DFT results

According to r²SCAN, a thin film exposing the (100) face of CoCeGeH (approximately 10 Å thick) has a calculated electronic band gap of 0.00 eV.
According to LDA, a substitutional Sn atom in bcc tungsten (sublattice concentration 1/54) (remark: doubtful) has an electronic density of states near the Fermi level (within about 0.4 eV) of 0.547 states/eV per atom.
According to HSE, the (010) surface of Ag3BiTe4 (space group Pmn21) (15.5 Å film) (remark: doubtful: it includes the strain energy of another functional's geometry) has a surface energy σ of 0.17 J/m².
According to HSE, a neutral O interstitial in monoclinic TiGe<sub>3</sub>O<sub>8</sub> (space group P2/m) (calculated in a cell of 48 atoms) has a calculated largest gap near E<sub>F</sub> of 3.192 eV and a calculated highest occupied to lowest unoccupied eigenvalue gap of 3.192 eV.
At the r²SCAN level, ScPtCu (space group I4mm) shows an electronic density of states near the Fermi level (within about 0.2 eV) of 0.494 states/eV per atom and a mean Fermi velocity ⟨v<sub>F</sub>⟩ of 4.649 10⁵ m/s.
According to LDA, a (010) slab of Al₃CuCoRh (space group Amm2, orthorhombic) (film thickness 4.1 Å) (remark: doubtful: it includes the strain energy of another functional's geometry) has a surface energy σ of 2.10 J/m².
At the GGA-PBEsol level, a neutral Sr interstitial in monoclinic Zn<sub>2</sub>SrK<sub>2</sub>S<sub>4</sub> (space group C2/m) (27-atom supercell, elemental reference states) shows an E<sub>form</sub> of 0.73 eV.
According to HSE, Mg2CdZnO4 (space group P3m1) has a formation energy from the elements of -1.96 eV atom⁻¹.
According to r²SCAN+SOC, a Nb-on-W substitution (next to 8 V) in trigonal W<sub>4</sub>V<sub>5</sub> (space group P-3m1) (sublattice concentration 1/16) (remark: doubtful: it includes the strain energy of another functional's geometry) has a substitutional energy of 0.35 eV.
According to WC, the tetragonal GaPt<sub>2</sub>Ti<sub>2</sub>Sb(110) surface (space group I-42d) (8.6 Å thick film) (remark: doubtful: it includes the strain energy of another functional's geometry) has a surface energy σ of 1.89 J/m².
According to SevenNet-0 (machine-learned potential), a Ge-on-N substitution (site 2 of 2) in orthorhombic calcium silicon nitride (space group Pna2<sub>1</sub>) (sublattice concentration 1/16) has a substitutional energy of 4.80 eV.
According to vdW-DF-C09, MgHg4O5 (space group I4/m) has an electronic density of states near the Fermi level (within about 0.4 eV) of 0.236 states/eV per atom.